Computed values

Formula	Space group	Functional	States at the Fermi level per eV per atom of its element (Zr 4d)	States at the Fermi level per eV per atom of its element (Ni 3d)	States at the Fermi level per eV per atom of its element (Al 3p)
AlNiZr₂	P1̄	r²SCAN	0.94	0.35	0.36